Q: What does r2SCAN with HSE06 band edges give for a native silicon interstitial (Si_i) in orthorhombic calcium silicon nitride (in the growth that favours it most)?
A: The formation energy (charge -3, Fermi level at VBM) is 16.74 eV and the formation energy (charge -4, Fermi level at VBM) is 21.05 eV.

Task: estimate the DFT-r2SCAN result for a random alloy of Pt0.367Mg0.633S in No. 225 (remark: The cell didn't keep the structure that is given, since its atoms moved up to 2.1 Å from their sites and it was strained by 6%, so its values are those of a distorted form).
Answer: E_mix 43.7 meV atom⁻¹, Ω (regular solution model) 0.377 eV per shared site, total spin moment per atom 0.00 μB per atom, density 5.01 g/cm³ and (V − V_Vegard)/V_Vegard 16.9 %